ωB97M-V//ωB97X-D3(BJ) run on dissociative electron capture by gaseous GeCl₂(CO) to give GeCl(CO)⁻ and atomic chlorine (remark: not checked against measurements) finished: thermochemical threshold at 0 K = 2.39 eV
ωB97M-V//ωB97X-D3(BJ) run on gas-phase dissociative ionization e⁻ + SnMeF2 → SnMeF + F⁺ + 2 e⁻ (remark: not checked against measurements) finished: thermochemical threshold at 0 K = 20.98 eV
CCSD(T)//ωB97X-D3(BJ) run on the gas-phase dissociative electron attachment e⁻ + CH2FCH2 → CH2FCH + H⁻, parent molecule: 2-fluoroethyl radical (remark: not checked against measurements; a ground state's spin is unsure) finished: thermochemical threshold at 0 K = 3.91 eV
r2SCAN-D4//ωB97X-D3(BJ) run on dissociative electron capture by gaseous AsCl₂(SH) to give AsCl(SH)⁻ and atomic chlorine (remark: not checked against measurements) finished: thermochemical threshold at 0 K = 1.41 eV
B2GP-PLYP-D3(BJ)//ωB97X-D3(BJ) run on the gas-phase ion-pair formation e⁻ + Si(nBu)Cl3 → SiCl3⁻ + nBu⁺ (rearranged) + e⁻ (remark: not checked against measurements) finished: thermochemical threshold at 0 K = 8.06 eV
ωB97M-V//ωB97X-D3(BJ) run on dissociative electron capture by gaseous WO(OH)₂ to form the WO(OH)⁻ anion and neutral OH (remark: not checked against measurements; a ground state's spin is unsure) finished: thermochemical threshold at 0 K = 3.82 eV
CCSD(T)//ωB97X-D3(BJ) run on the gas-phase dissociative electron attachment e⁻ + SeOF3 → SeF3 + O⁻ (remark: not checked against measurements) finished: thermochemical threshold at 0 K = 1.31 eV
CCSD(T)//ωB97X-D3(BJ) run on gas-phase dissociative ionization e⁻ + BCl2(OiPr) → BCl2 + OiPr⁺ (rearranged) + 2 e⁻ (remark: not checked against measurements) finished: thermochemical threshold at 0 K = 11.63 eV
ωB97M-V//ωB97X-D3(BJ) run on the gas-phase ion-pair formation e⁻ + AlH2(SiMe3) → AlH2⁻ + SiMe3⁺ + e⁻ (remark: not checked against measurements) finished: thermochemical threshold at 0 K = 7.92 eV
PBE0-D3(BJ)//ωB97X-D3(BJ) run on gas-phase dissociative ionization e⁻ + GaMeCl2 → GaMeCl + Cl⁺ + 2 e⁻ (remark: not checked against measurements) finished: thermochemical threshold at 0 K = 17.30 eV
CCSD(T)//ωB97X-D3(BJ) run on gas-phase ion-pair formation e⁻ + Se(NEtMe)(OH) → Se(NEtMe)⁺ + OH⁻ + e⁻ (remark: not checked against measurements) finished: thermochemical threshold at 0 K = 8.33 eV
PBE0-D3(BJ)//ωB97X-D3(BJ) run on gas-phase SiH₃⁺ production via e⁻ + SiH₃(NCO) → SiH₃⁺ + NCO + 2e⁻ (remark: not checked against measurements) finished: thermochemical threshold at 0 K = 13.07 eV
PBE0-D3(BJ)//ωB97X-D3(BJ) run on the gas-phase dissociative ionization e⁻ + VH2 → VH + H⁺ + 2 e⁻ (remark: not checked against measurements) finished: thermochemical threshold at 0 K = 15.96 eV
r2SCAN-D4//ωB97X-D3(BJ) run on e + MoO₂ClBr → O + MoOClBr+ + 2e (dissociative ionization, gas phase) (remark: not checked against measurements) finished: thermochemical threshold at 0 K = 15.23 eV
B2GP-PLYP-D3(BJ)//ωB97X-D3(BJ) run on gas-phase ion-pair formation e⁻ + MeC≡CMe → CH3CCCH2⁺ + H⁻ + e⁻, parent molecule: 2-butyne (remark: not checked against measurements) finished: thermochemical threshold at 0 K = 11.08 eV
ωB97M-V//ωB97X-D3(BJ) run on the gas-phase dissociative ionization e⁻ + GaMe(OEt) → GaMe + OEt⁺ (rearranged) + 2 e⁻ (remark: not checked against measurements) finished: thermochemical threshold at 0 K = 8.44 eV
B2GP-PLYP-D3(BJ)//ωB97X-D3(BJ) run on e + CrO₂Br₂ → O + CrOBr₂+ + 2e (dissociative ionization, gas phase) (remark: not checked against measurements; the double hybrid and the other functionals disagree) finished: thermochemical threshold at 0 K = 16.64 eV
ωB97M-V//ωB97X-D3(BJ) run on gas-phase dissociative electron attachment e⁻ + Sn(iPr)(NMe2)3 → Sn(iPr)(NMe2)2⁻ + NMe2 (remark: not checked against measurements) finished: thermochemical threshold at 0 K = 0.51 eV
B2GP-PLYP-D3(BJ)//ωB97X-D3(BJ) run on dissociative electron capture by gaseous COBr to give CBr⁻ and atomic oxygen (remark: not checked against measurements) finished: thermochemical threshold at 0 K = 6.11 eV
CCSD(T)//ωB97X-D3(BJ) run on gas-phase dissociative electron attachment e⁻ + GeMe2(OH)2 → GeMe(OH)2 + CH3⁻ (remark: not checked against measurements) finished: thermochemical threshold at 0 K = 3.44 eV
r2SCAN-D4//ωB97X-D3(BJ) run on gas-phase electron-impact dissociative ionization SiF₃Br + e⁻ → F⁺ + SiF₂Br + 2e⁻ (remark: not checked against measurements) finished: thermochemical threshold at 0 K = 24.17 eV
CCSD(T)//ωB97X-D3(BJ) run on Cl⁻ + Ga(OH)⁺ ion-pair channel of gas-phase GaCl(OH) under electron impact (remark: not checked against measurements) finished: thermochemical threshold at 0 K = 8.21 eV
B2GP-PLYP-D3(BJ)//ωB97X-D3(BJ) run on the gas-phase ion-pair formation e⁻ + GeH3Cl → GeH2Cl⁺ + H⁻ + e⁻ (remark: not checked against measurements) finished: thermochemical threshold at 0 K = 10.88 eV
CCSD(T)//ωB97X-D3(BJ) run on dissociative electron capture by gaseous SiHFI to give SiHF⁻ and atomic iodine (remark: not checked against measurements) finished: thermochemical threshold at 0 K = 1.11 eV
ωB97M-V//ωB97X-D3(BJ) run on gas-phase CFBr⁺ production via e⁻ + C₂F₃Br → CFBr⁺ + CF₂ + 2e⁻, parent molecule: bromotrifluoroethylene finished: thermochemical threshold at 0 K = 13.35 eV
r2SCAN-D4//ωB97X-D3(BJ) run on gas-phase dissociative ionization e⁻ + WF5(NHtBu) → WF4(NHtBu)⁺ + F + 2 e⁻ (remark: not checked against measurements) finished: thermochemical threshold at 0 K = 12.21 eV
B2GP-PLYP-D3(BJ)//ωB97X-D3(BJ) run on dissociative electron capture by RuI to give Ru + I⁻ in the gas phase (remark: not checked against measurements; an atom's spin-orbit lowering may be too small) finished: thermochemical threshold at 0 K = -0.30 eV
B2GP-PLYP-D3(BJ)//ωB97X-D3(BJ) run on gas-phase dissociative electron attachment e⁻ + Mo(PMe3)2 → Mo(PMe3)⁻ + PMe3 (remark: not checked against measurements; spin-contaminated; an electronic state is unsure) finished: thermochemical threshold at 0 K = 1.22 eV
r2SCAN-D4//ωB97X-D3(BJ) run on gas-phase dissociative electron attachment e⁻ + Si(iBu)Cl3 → SiCl3 + iBu⁻ (remark: not checked against measurements) finished: thermochemical threshold at 0 K = 3.61 eV
PBE0-D3(BJ)//ωB97X-D3(BJ) run on SiH₃⁺ + V(SiH₃)₂ + 2e⁻ fragmentation channel of gas-phase V(SiH₃)₃ under electron impact (remark: not checked against measurements) finished: thermochemical threshold at 0 K = 9.75 eV
CCSD(T)//ωB97X-D3(BJ) run on process e⁻ + HfF(NH₂) → HfF + NH₂⁻ (dissociative attachment, gas phase) (remark: not checked against measurements; the spin-orbit correction may lower a closed shell slightly too much) finished: thermochemical threshold at 0 K = 3.72 eV
ωB97M-V//ωB97X-D3(BJ) run on e + SiHF₂ → F + SiHF+ + 2e (dissociative ionization, gas phase) (remark: not checked against measurements) finished: thermochemical threshold at 0 K = 14.49 eV